Computed values

Compound	Space group	Method	Result
Zr3PdPt2In2Al	Amm2, no. 38	r²SCAN	states at Fermi level with spin-orbit coupling 0.26 per eV per atom
Pd12Al3Sb	P4/mmm, no. 123	r²SCAN	states at Fermi level with spin-orbit coupling 0.64 per eV per atom
Ni2Pt8Au	C2/m, no. 12	r²SCAN	states at Fermi level with spin-orbit coupling 0.87 per eV per atom
Sc2Ni3PtSi4	P-4m2, no. 115	r²SCAN	states at Fermi level with spin-orbit coupling 0.37 per eV per atom; cohesive energy with spin-orbit coupling 5.42 eV/atom
Ag5Au4Al	P-1, no. 2	r²SCAN	states at Fermi level with spin-orbit coupling 0.27 per eV per atom
Sc5AuIn4	P4/mmm, no. 123	r²SCAN	states at Fermi level with spin-orbit coupling 0.65 per eV per atom
ScPt2Zn	Pmmn, no. 59	r²SCAN	states at Fermi level with spin-orbit coupling 0.36 per eV per atom; cohesive energy with spin-orbit coupling 4.94 eV/atom
CaLaPt	Amm2, no. 38	r²SCAN	states at Fermi level with spin-orbit coupling 0.74 per eV per atom; cohesive energy with spin-orbit coupling 4.48 eV/atom
Sr2Pt3InSn4	P-4m2, no. 115	r²SCAN	states at Fermi level with spin-orbit coupling 0.38 per eV per atom
La2OsRhAs2O2	P-4m2, no. 115	r²SCAN	states at Fermi level with spin-orbit coupling 0.17 per eV per atom
Ag8BiTe6	R-3, no. 148	r2SCAN+rVV10	states at Fermi level with spin-orbit coupling 0.42 per eV per atom
ZrPd2Pt5	I4/mmm	r²SCAN	states at Fermi level with spin-orbit coupling 1.03 per eV per atom
TiTaRhIr	I-4m2	r²SCAN	states at Fermi level with spin-orbit coupling 0.80 per eV per atom; cohesive energy with spin-orbit coupling 6.66 eV/atom
La5Ru2Sb	I4/mcm, no. 140	r²SCAN	states at Fermi level with spin-orbit coupling 0.89 per eV per atom
Na5WO6	C2/m	r²SCAN	states at Fermi level with spin-orbit coupling 0.38 per eV per atom; cohesive energy with spin-orbit coupling 4.44 eV/atom
Zr12In3Sb	Pmmm	r²SCAN	states at Fermi level with spin-orbit coupling 0.97 per eV per atom
Pd6PtZn2	P42/mnm	r²SCAN	states at Fermi level with spin-orbit coupling 0.97 per eV per atom
BaAgAmS3	C2/m	r2SCAN+rVV10	states at Fermi level with spin-orbit coupling 0.44 per eV per atom
Y3Pt2Ge4	C2/m, no. 12	r²SCAN	states at Fermi level with spin-orbit coupling 0.38 per eV per atom
Rh4PtZn2Sn	P4/mmm, no. 123	r²SCAN	states at Fermi level with spin-orbit coupling 0.45 per eV per atom
Mn4Ni15Sb	P4/mmm, no. 123	r²SCAN	states at Fermi level with spin-orbit coupling 0.49 per eV per atom
triple perovskite NaBa3Os2O9	-	r²SCAN	states at Fermi level with spin-orbit coupling 0.38 per eV per atom
NbVPt2	P4/mmm	r²SCAN	states at Fermi level with spin-orbit coupling 0.54 per eV per atom; cohesive energy with spin-orbit coupling 5.97 eV/atom
CaPt5Sn2	Immm, no. 71	r²SCAN	states at Fermi level with spin-orbit coupling 0.40 per eV per atom
BaBi4O6Br2	I4/mmm, no. 139	r2SCAN+rVV10	states at Fermi level with spin-orbit coupling 0.14 per eV per atom
YRh5Sb2	Immm, no. 71	r²SCAN	states at Fermi level with spin-orbit coupling 0.65 per eV per atom
Ag6Au5Sb	C2/m, no. 12	r²SCAN	states at Fermi level with spin-orbit coupling 0.30 per eV per atom
RbCaMn2I8	P-3	r2SCAN+U+rVV10	states at Fermi level with spin-orbit coupling 0.58 per eV per atom
Sr2Ir3AgGe4	P-4m2, no. 115	r²SCAN	states at Fermi level with spin-orbit coupling 0.59 per eV per atom
Y6NiTe2	P-62m, no. 189	r2SCAN+rVV10	states at Fermi level with spin-orbit coupling 0.69 per eV per atom
Cs2Pu3Br8	C2/m, no. 12	r2SCAN+rVV10	states at Fermi level with spin-orbit coupling 0.43 per eV per atom
Ba4NTe2	I4/mmm, no. 139	r2SCAN+rVV10	states at Fermi level with spin-orbit coupling 0.50 per eV per atom